1. trigonal rubidium hexafluorogermanate: HSE theoretical minimum direct energy gap 8.55 eV, ρ 4.01 g/cm^3, energy relative to competing phases 8 meV atom⁻¹